First-principles data

Q: What does DFT-r2SCAN give for MgZrIrCo in F-43m (-1.5% isotropic strain within the (110) plane)?
A: The ρ is 10.03 g/cc, the nearest-neighbor distance averaged over all atoms is 2.676 Å, the minimum distance from Zr to its nearest neighbors is 2.675 Å, the maximum distance from Zr to its first-shell neighbors is 2.729 Å and the ε_⊥ (normal to the (110) plane) is 1.122 %.

Task: estimate the DFT-HSE06 result for CrB-type scandium monosilicide (under 5 GPa).
Answer: average volume per atom 17.2 A^3/atom

Q: What does DFT-PBEsol give for cinnabar-type cadmium telluride (remark: doubtful: the gap is so narrow that the bands may be crossed or inverted)?
A: The calculated smallest direct gap is 0.128 eV.
Experiment gives CdTe (sphalerite, F-43m) a band gap of 1.5 eV (at Γ).

Q: What does SevenNet-l3i5 (machine-learned potential) give for Ni4AuCuSn2 in Amm2?
A: The B_0 is 139 GPa.

Task: estimate the PET-MAD-S 1.6 (machine-learned potential) result for PdPt5Ag2 in Immm.
Answer: B_0 189 GPa

Task: estimate the rVV10 result for Pt2Se3Te in P3m1 (+1% uniaxial deformation along [1-100]).
Answer: electronic DOS in a window of about ±0.2 eV centered on the Fermi energy 0.325 states/eV per atom, energy difference ΔE with respect to the unstrained lattice 0.748 meV atom⁻¹ and applied uniaxial stress (σ > 0 for tension) 1.057 GPa

Q: What does DFT (LDA) give for TiZr3SSe7 in P3m1 (-0.5% biaxial strain in the (0001) plane)?
A: The electronic DOS in a window of about ±0.4 eV centered on the Fermi energy is 0.236 states/eV per atom, the energy difference ΔE with respect to the unstrained lattice is 0.478 meV atom⁻¹ and the avg. in-plane stress (+ = tension) is -0.691 GPa.

Q: What does DFT-PBEsol give for Ba3MgGe2 in Pn-3m?
A: The average volume per atom is 37.2 A^3/atom.

Task: estimate the HISS result for AgGaSiSe4 in I-4.
Answer: calculated band gap 3.05 eV
As measured, AgGaSiSe4 (orthorhombic) has a band gap of 2.33 eV (300 K).

Q: What does HSE12 give for Ba3Ti2S7 in I4/mmm?
A: The calculated smallest direct gap is 1.074 eV.

Q: What does DFT-HSE06 give for Cu2CrS4 in P-42m (-1% isotropic strain within the (001) plane)?
A: The calculated smallest direct gap is 1.232 eV.

Task: estimate the PET-OMat-S (machine-learned potential) result for MnP-type WP in Pnma (-2% biaxial strain in the (010) plane).
Answer: wavenumber of the lowest-lying optical phonon at the Brillouin zone centre (negative if imaginary) 124.9 1/cm

Task: estimate the PET-OMAD-S (machine-learned potential) result for WNbGeSi3 in Cm.
Answer: G_H 133.6 GPa, isotropic Young's modulus in the Voigt–Reuss–Hill (VRH) scheme 321.0 GPa, Poisson's ratio (Hill) 0.202, polycrystalline longitudinal sound velocity 6.516 km s⁻¹, isotropic aggregate V_S 3.984 km s⁻¹ and Debye temperature from elastic constants 540.1 K

Q: What does DFT-r2SCAN give for Ti7TaC4 in R3m (remark: doubtful)?
A: The intrinsic resistivity at 300 K is 60.1 uOhm cm.

Q: What does DFT-r2SCAN give for MgZn7S6O2 in P3m1?
A: The calculated band gap is 2.01 eV.

Q: What does r²SCAN+D3(BJ)-ATM give for Sc2InO in R-3m?
A: The resistivity–mean free path product in the basal plane is 14.42 10⁻¹⁶ Ω m² and the ρλ product along [001] is 64.90 10⁻¹⁶ Ω m².